## Ba2Pt3AuSb4 (space group No. 115)
r2SCAN+rVV10 results
Sb 5s electron count per atom (filled states): 1.7
occupied Sb 5s band centre relative to E_F: -9.69 eV
Sb 5p electron count per atom (filled states): 3.7
occupied Sb 5p band centre relative to E_F: -3.58 eV